Simulation summary

We ran r²SCAN on the CaMg2Cu4 (100) surface (No. 139) (film 6.6 angstroms in thickness) (remark: doubtful) and found that its density of states within about 0.2 eV of the Fermi level is 0.479 states/eV per atom. We ran HSE03 on Sr4Fe3IrSi4 (No. 115) and found that its density of states within about 0.4 eV of the Fermi level is 0.526 states/eV per atom. When a Fe-for-Sn substitution (FeSn) in zeta′-Au5Sn (on 1 of 4 sublattice sites) is calculated with PBEsol+DMFT, the largest lasting moment of a d shell in the paramagnet is 2.843 μB and the largest instantaneous moment of a d shell is 2.915 μB. We ran HSE on the LaYAgAl (110) surface (No. 216) (film 7.8 angstroms in thickness) and found that its calculated band gap is 0.00 eV. When the RuNbO4 (100) surface (No. 113) (film 9.6 angstroms in thickness) is calculated with r2SCAN+D3(BJ), the electron affinity is 6.30 eV. When As substituting for Ge in Ba5Ge2Bi (Fmmm) (1 in 8) is calculated with r²SCAN, the density of states within about 0.4 eV of the Fermi level is 0.390 states/eV per atom. We ran HSE on the Ti2Pd2Ag (100) surface (No. 127) (film 11.1 angstroms in thickness) (remark: doubtful: it includes the strain energy of another functional's geometry) and found that its surface energy is 1.96 J/m². When the ScOsGe (10-10) surface (No. 189) (film 12.0 angstroms in thickness) is calculated with r2SCAN+SOC (remark: doubtful: the k-mesh, or the interpolation on it, may be too coarse), the work function is 4.12 eV. When the CoCuSn4 (101) surface (No. 123) (film 14.4 angstroms in thickness) is calculated with GGA-PBEsol, the work function is 4.28 eV. We ran PET-OMat-S (machine-learned potential) on the In4P3Sb (11-20) surface (No. 160) (film 6.4 angstroms in thickness) and found that its surface energy is 0.48 J/m². We ran rVV10 on a free-standing 2D crystal of NbGeTe4 (No. 36) (1 layer thick) and found that its cleavage energy is 0.46 J/m². When the CuCo2As2O8 (001) surface (No. 2) (film 6.2 angstroms in thickness) is calculated with r²SCAN, the surface energy is 0.39 J/m². When Zr3PdCu2Al3 (No. 157) is calculated with optB88-vdW, the density of states within about 0.4 eV of the Fermi level is 0.577 states/eV per atom. When a Li-for-Zn substitution (LiZn) in Zn3Ga2Se6 (No. 146) (on 1 of 9 sublattice sites) is calculated with HSE, the calculated widest gap near the Fermi level is 2.106 eV and the calculated gap between filled and empty levels is 0.000 eV. When the Ru3Ir (100) surface (No. 59) (film 8.5 angstroms in thickness) is calculated with WC (remark: doubtful: it includes the strain energy of another functional's geometry), the surface energy is 2.94 J/m². We ran r2SCAN+D3(BJ) on a Sb-for-S substitution (SbS) (site 7 of 8) in TiSn3S8 (No. 156) (on 1 of 24 sublattice sites) and found that its substitution energy is 2.45 eV. When a Sn-for-Ga substitution (SnGa) in a sheet of RhGaSe3 (on 1 of 4 sublattice sites) is calculated with HSE, the calculated gap between filled and empty levels is 0.000 eV. We ran r²SCAN on the Hf4FeGa (101) surface (No. 124) (film 8.3 angstroms in thickness) and found that its mean distance to the nearest neighbour is 2.571 Å, its distance between the film's outermost nuclei is 6.817 Å and its shortest distance between two atoms is 2.425 Å. When a vanadium-for-Mo substitution (site 2 of 4) in TaMo7 (No. 166) (on 1 of 28 sublattice sites) is calculated with r²SCAN, the substitution energy is -0.34 eV. When an As-for-P substitution (AsP) (site 3 of 3) in SrPt4P6 (No. 15) (on 1 of 24 sublattice sites) is calculated with WC (remark: doubtful: it includes the strain energy of another functional's geometry), the substitution energy is 0.56 eV. We ran DFT-LDA on a Pb-for-Sn substitution (PbSn) (next to 6 Se) in HfSnS2Se2 (No. 156) (on 1 of 8 sublattice sites) and found that its calculated gap between filled and empty levels is 0.000 eV. We ran DFT-LDA on a Ga-for-Si substitution (GaSi) (site 3 of 3) in GeSiCSn (No. 8) (with 8.33% gallium) and found that its density of states within about 0.4 eV of the Fermi level is 0.103 states/eV per atom. We ran HSE on a Sc-for-Zn substitution (ScZn) in zinc silicate-II (on 1 of 8 sublattice sites) and found that its substitution energy is -2.27 eV. We ran r²SCAN on K2HgGeSe4 (No. 121) and found that its lattice constant a is 8.047 Å and its lattice constant c is 6.925 Å. When a Ga-for-Al substitution (GaAl) in TiAlN2 (No. 122) (on 1 of 8 sublattice sites) is calculated with OFR2 (remark: doubtful: it includes the strain energy of another functional's geometry), the substitution energy is 1.89 eV. We ran optPBE-vdW on an As-for-Sb substitution (AsSb) (3-fold site) in InSb2Se3 (No. 164) (on 1 of 12 sublattice sites) and found that its substitution energy is -0.08 eV. We ran HSE on Ca3Ag2Al7 (No. 166) and found that its calculated band gap is 0.00 eV. We ran GGA-PBEsol on a Ba-for-K substitution (BaK) in KBrF4 (potassium tetrafluorobromate) (No. 140) (on 1 of 4 sublattice sites) and found that its substitution energy is -2.42 eV. We ran r2SCAN+rVV10 on a Ga-for-B substitution (GaB) in tetragonal sodium borohydride (No. 137) (on 1 of 8 sublattice sites) (remark: doubtful: it includes the strain energy of another functional's geometry) and found that its substitution energy is 1.84 eV. We ran GGA-PBEsol on the (110) surface plane of Mg3BN3 (magnesium boron nitride) (No. 123) (film 4.4 angstroms in thickness) and found that its electron affinity is 3.25 eV. When the (100) surface plane of NiBi (nickel bismuthide) (No. 63) (film 3.7 angstroms in thickness) is calculated with HSE (remark: doubtful: it includes the strain energy of another functional's geometry), the surface energy is 0.50 J/m². When an Al-for-In substitution (AlIn) (next to 2 As, 1 P and 1 Sb) in In8PAs6Sb (No. 42) (on 1 of 16 sublattice sites) is calculated with TM, the calculated gap between filled and empty levels is 0.089 eV.